First-principles data

Crystal & Space group & System & Functional & Remark & Result \\
\hline
Hf$_2$CN & P6$_3$/mmc & - & AM05 & - & calculated electronic band gap 0.00 eV \\
LaCo$_2$Sn$_2$B & P4/mmm & - & GGA-PBEsol & doubtful: it relaxed to a cell whose proportions differ from the given one's by over 8% & isotropic aggregate V$_S$ 2.745 km/s; Debye characteristic temperature from elastic data 355.4 K \\
InCuSnS$_3$ & P2$_1$/m & - & HSEsol & - & calculated electronic band gap 1.26 eV \\
C54 RuAl$_2$ & - & at 8 GPa & LDA & without LO-TO splitting & highest-frequency Γ mode without LO–TO splitting 501 1/cm \\
FeC$_4$O$_4$ & Ibam & - & HSE06 & - & calculated minimum direct band gap 3.261 eV \\
Ag$_2$ZnSiTe$_4$ & I$\bar{4}$ & - & evGW0@r²SCAN & - & calculated electronic band gap 1.61 eV \\
gamma′-TiNi$_3$ & - & - & r²SCAN & - & theoretical density 8.161 g/cm3; mean nearest-neighbour distance 2.526 angstrom; lattice parameter along the a axis 3.572 angstrom; mean bond length between the Ni site and its 12 nearest neighbours 2.526 angstrom \\
AcLaTl$_2$Se$_2$S$_2$ & P2/m & - & MACE-MPA-0 (machine-learned potential) & - & average volume per atom 32.5 Å³ per atom \\